W2CrReB4 (space group Pmm2) / DFT-r2SCAN / density: 13.63 g/cm3 / energy relative to competing phases: 51 meV per atom / cohesive energy: 6.82 eV per atom / density of states at the Fermi level: 0.41 per eV per atom